Computed values

We ran HSEsol on FePd5Sb in P4/mmm (under uniaxial strain of -2.25% in the [110] direction, other dimensions fixed) and found that its magnetic moment is 0.00 μB per atom.